Simulation summary

MgCu$_2$ZrTe$_4$ (I$\bar{4}$2m) by HSE06 (remark: doubtful) → electron effective mass 0.48 m_0
SrCdOTe (P6$_3$mc) by HISS → theoretical E$_g$ 2.4 eV